Calculated properties

tetragonal Ba4Lu2ScHO7I2 in I4mm by r²SCAN → ΔH_f -2.97 eV atom⁻¹
In2Se3 in Cmc21 by r2SCAN+rVV10 → ΔH_f -0.68 eV atom⁻¹; vs experiment: In2Se3 (hexagonal): formation enthalpy -326 kJ/mol